Computed values

| formula | symmetry | system | method | result |
|---|---|---|---|---|
| strontium mononitride | C2/m, monoclinic | oxygen dopant on a nitrogen site (6-fold site), site fraction 1/16 | r²SCAN | substitution energy -4.55 eV |
| Cs2SrCdAs2 | P-4m2 | Ra substituting for Cs, 1 in 8 | GGA-PBEsol | computed widest gap near the Fermi level 0.482 eV; computed gap between filled and empty levels 0.000 eV |
| AuAgIn4 | P4/mmm | (101) surface, 11.3 Å film | r²SCAN | mean distance to the nearest neighbour 2.843 Å; distance between the film's outermost nuclei 9.635 Å; shortest distance between two atoms 2.824 Å |
| Sn$_5$Mg$_2$ | P4/mbm, tetragonal | (101) face, film 7.7 angstroms in thickness | r²SCAN+D3(BJ)-ATM | work function 3.95 eV |
| fluorite-type In$_2$Pt | - | sodium dopant on a platinum site, site fraction 1/8 | r²SCAN | density of states within about 0.4 eV of the Fermi level 0.383 states/eV per atom |
| Al$_{16}$Rh$_7$Ti$_6$ | Fm-3m, cubic | copper dopant on a rhodium site (site 1 of 2), site fraction 1/7 | LDA | substitution energy 1.38 eV |
| SiP | R3m | sheet, 1 layer | HSE06+BSE | binding energy of the lowest direct exciton 0.558 eV; energy of the lowest bright exciton 2.397 eV |
| Ba2SnTe3 | C2/c | - | HSE | shortest distance between two atoms 2.955 Å |
| ordered K$_{1.5}$Rb$_{0.5}$Al$_2$As$_2$O | P1, triclinic | - | SevenNet-0+D3(BJ) (machine-learned potential) | bulk modulus 29 GPa |
| cesium tetrafluoroantimonate(III) | C2, monoclinic | (100) face, film 11.3 angstroms in thickness | r²SCAN+D3(BJ)-ATM | ionization potential 7.03 eV |
| ordered Cd$_{0.8}$Hg$_{0.2}$S$_{0.6}$Se$_{0.4}$ | R3m, rhombohedral | - | r²SCAN | volume 26.9 Å³ per atom |
| Ba3Fe2ZnO9 | P-3m1 | - | PBEsol+U+SOC | density of states within about 0.4 eV of the Fermi level 0.552 states/eV per atom; largest spin moment on one atom 3.616 μB; largest orbital moment on one atom, in size 0.020 μB |